First-principles data

C22H12S2 (space group P2_1, no. 4), at a pressure of 6 GPa / r2SCAN+D3(BJ) / directional harmonic mean hole mass ⟨1/m_h*⟩⁻¹ 1.652 m_e
BaLiBiTe3 (space group P2_1/m, no. 11) / DFT (PBEsol) / directional harmonic mean hole mass ⟨1/m_h*⟩⁻¹ 0.640 m_e
In2O3 (space group Cmc21), -1.5% biaxial strain in the (001) plane / HSE06 hybrid DFT (remark: doubtful) / directional harmonic mean hole mass ⟨1/m_h*⟩⁻¹ 2.549 m_e
TiGeO4 (space group Cm, no. 8) / LAK / directional harmonic mean hole mass ⟨1/m_h*⟩⁻¹ 4.656 m_e